Calculated properties

formula  space group  theory  result
Hf5TiIn2  I4/mmm  r²SCAN  interband imaginary permittivity ε″ at 3 eV 16; interband imaginary permittivity ε″ at 5 eV 11
Ga3AgLa2  No. 156  r²SCAN  interband imaginary permittivity ε″ at 3 eV 10; interband imaginary permittivity ε″ at 5 eV 9.0
FeHf  No. 221  r²SCAN  interband imaginary permittivity ε″ at 0.5 eV 42; interband imaginary permittivity ε″ at 0.75 eV 32; interband imaginary permittivity ε″ at 1 eV 30; interband imaginary permittivity ε″ at 1.25 eV 25; interband imaginary permittivity ε″ at 1.5 eV 23; interband imaginary permittivity ε″ at 2 eV 20
Cu2AuAl  Pmmn  r²SCAN  interband imaginary permittivity ε″ at 3 eV 12; interband imaginary permittivity ε″ at 5 eV 5.9
Sr2ZnBi2  Ibam  r2SCAN+rVV10  interband imaginary permittivity ε″ at 0.5 eV 0.28; interband imaginary permittivity ε″ at 0.75 eV 0.78; interband imaginary permittivity ε″ at 1 eV 1.4; interband imaginary permittivity ε″ at 1.25 eV 2.5; interband imaginary permittivity ε″ at 1.5 eV 5.2; interband imaginary permittivity ε″ at 2 eV 13
Ni4SmSi  No. 65  r²SCAN  interband imaginary permittivity ε″ at 3 eV 9.7; interband imaginary permittivity ε″ at 5 eV 6.2
Ir6CaSi4  No. 187  r²SCAN  interband imaginary permittivity ε″ at 0.5 eV 37; interband imaginary permittivity ε″ at 0.75 eV 30; interband imaginary permittivity ε″ at 1 eV 21; interband imaginary permittivity ε″ at 1.25 eV 24; interband imaginary permittivity ε″ at 1.5 eV 26; interband imaginary permittivity ε″ at 2 eV 23
Ga3Ca2Ge  No. 25  r²SCAN  interband imaginary permittivity ε″ at 0.5 eV 10; interband imaginary permittivity ε″ at 0.75 eV 7.4; interband imaginary permittivity ε″ at 1 eV 8.3; interband imaginary permittivity ε″ at 1.25 eV 8.9; interband imaginary permittivity ε″ at 1.5 eV 6.9; interband imaginary permittivity ε″ at 2 eV 18
Co2PdGe2  P4/mbm  r²SCAN  interband imaginary permittivity ε″ at 0.5 eV 48; interband imaginary permittivity ε″ at 0.75 eV 33; interband imaginary permittivity ε″ at 1 eV 27; interband imaginary permittivity ε″ at 1.25 eV 20; interband imaginary permittivity ε″ at 1.5 eV 18; interband imaginary permittivity ε″ at 2 eV 16
Ru2Sr2O7  No. 227  r²SCAN  interband imaginary permittivity ε″ at 3 eV 5.8; interband imaginary permittivity ε″ at 5 eV 4.3
Ru5Ta2Si  No. 55  r²SCAN  interband imaginary permittivity ε″ at 0.5 eV 62; interband imaginary permittivity ε″ at 0.75 eV 41; interband imaginary permittivity ε″ at 1 eV 34; interband imaginary permittivity ε″ at 1.25 eV 32; interband imaginary permittivity ε″ at 1.5 eV 26; interband imaginary permittivity ε″ at 2 eV 21
AlMg3Ba4  No. 123  r²SCAN  interband imaginary permittivity ε″ at 3 eV 6.7; interband imaginary permittivity ε″ at 5 eV 2.3
Na4PdPtH4  P4/mmm  r²SCAN  interband imaginary permittivity ε″ at 3 eV 2.3; interband imaginary permittivity ε″ at 5 eV 1.9
In2Hf  No. 62  r²SCAN  interband imaginary permittivity ε″ at 3 eV 23; interband imaginary permittivity ε″ at 5 eV 11
In4Zn3MgCa2  No. 115  r²SCAN  interband imaginary permittivity ε″ at 3 eV 15; interband imaginary permittivity ε″ at 5 eV 3.9
HgCsTe2  No. 66  r2SCAN+rVV10  interband imaginary permittivity ε″ at 0.5 eV 8.0; interband imaginary permittivity ε″ at 0.75 eV 6.2; interband imaginary permittivity ε″ at 1 eV 5.2; interband imaginary permittivity ε″ at 1.25 eV 2.2; interband imaginary permittivity ε″ at 1.5 eV 2.6; interband imaginary permittivity ε″ at 2 eV 3.6
Ta2NbIr  Ama2  r²SCAN  interband imaginary permittivity ε″ at 0.5 eV 84; interband imaginary permittivity ε″ at 0.75 eV 65; interband imaginary permittivity ε″ at 1 eV 58; interband imaginary permittivity ε″ at 1.25 eV 39; interband imaginary permittivity ε″ at 1.5 eV 41; interband imaginary permittivity ε″ at 2 eV 38
AgCu3Ba2As4  No. 115  r²SCAN  interband imaginary permittivity ε″ at 3 eV 12; interband imaginary permittivity ε″ at 5 eV 7.6
LaBa3Sb2O9  No. 164  r²SCAN  interband imaginary permittivity ε″ at 3 eV 0.51; interband imaginary permittivity ε″ at 5 eV 0.67
Li4Cd  C2/m  r²SCAN  interband imaginary permittivity ε″ at 3 eV 5.3; interband imaginary permittivity ε″ at 5 eV 1.7
GaRh4Sc3  No. 166  r²SCAN  interband imaginary permittivity ε″ at 0.5 eV 96; interband imaginary permittivity ε″ at 0.75 eV 75; interband imaginary permittivity ε″ at 1 eV 55; interband imaginary permittivity ε″ at 1.25 eV 26; interband imaginary permittivity ε″ at 1.5 eV 19; interband imaginary permittivity ε″ at 2 eV 13
AgLa4Se2S  No. 10  r2SCAN+rVV10  interband imaginary permittivity ε″ at 0.5 eV 42; interband imaginary permittivity ε″ at 0.75 eV 31; interband imaginary permittivity ε″ at 1 eV 30; interband imaginary permittivity ε″ at 1.25 eV 20; interband imaginary permittivity ε″ at 1.5 eV 12; interband imaginary permittivity ε″ at 2 eV 3.6
Zn2Cu3Ni  No. 12  r²SCAN  interband imaginary permittivity ε″ at 0.5 eV 94; interband imaginary permittivity ε″ at 0.75 eV 62; interband imaginary permittivity ε″ at 1 eV 34; interband imaginary permittivity ε″ at 1.25 eV 24; interband imaginary permittivity ε″ at 1.5 eV 20; interband imaginary permittivity ε″ at 2 eV 13
Mg2HfZr2  I4/mmm  r²SCAN  interband imaginary permittivity ε″ at 3 eV 15; interband imaginary permittivity ε″ at 5 eV 4.4
BaNiAl6  P4/mmm  r²SCAN  interband imaginary permittivity ε″ at 3 eV 22; interband imaginary permittivity ε″ at 5 eV 5.7
Ga2RhMg3Y3  No. 189  r²SCAN  interband imaginary permittivity ε″ at 3 eV 9.0; interband imaginary permittivity ε″ at 5 eV 6.5
SnZn4Au3La2  No. 115  r²SCAN  interband imaginary permittivity ε″ at 0.5 eV 80; interband imaginary permittivity ε″ at 0.75 eV 47; interband imaginary permittivity ε″ at 1 eV 30; interband imaginary permittivity ε″ at 1.25 eV 22; interband imaginary permittivity ε″ at 1.5 eV 25; interband imaginary permittivity ε″ at 2 eV 16
SnMo3V4  No. 123  r²SCAN  interband imaginary permittivity ε″ at 3 eV 25; interband imaginary permittivity ε″ at 5 eV 12
Pd2Rh4Zr2B  No. 139  r²SCAN  interband imaginary permittivity ε″ at 0.5 eV 22; interband imaginary permittivity ε″ at 0.75 eV 19; interband imaginary permittivity ε″ at 1 eV 13; interband imaginary permittivity ε″ at 1.25 eV 15; interband imaginary permittivity ε″ at 1.5 eV 32; interband imaginary permittivity ε″ at 2 eV 27
IrMgLi2  No. 215  r²SCAN  interband imaginary permittivity ε″ at 3 eV 8.8; interband imaginary permittivity ε″ at 5 eV 2.3
PdNb2Se6  No. 12  r2SCAN+rVV10  interband imaginary permittivity ε″ at 0.5 eV 21; interband imaginary permittivity ε″ at 0.75 eV 7.9; interband imaginary permittivity ε″ at 1 eV 6.1; interband imaginary permittivity ε″ at 1.25 eV 6.8; interband imaginary permittivity ε″ at 1.5 eV 6.5; interband imaginary permittivity ε″ at 2 eV 10
Sn2Pd2Y  No. 139  r²SCAN  interband imaginary permittivity ε″ at 0.5 eV 39; interband imaginary permittivity ε″ at 0.75 eV 30; interband imaginary permittivity ε″ at 1 eV 19; interband imaginary permittivity ε″ at 1.25 eV 14; interband imaginary permittivity ε″ at 1.5 eV 12; interband imaginary permittivity ε″ at 2 eV 8.2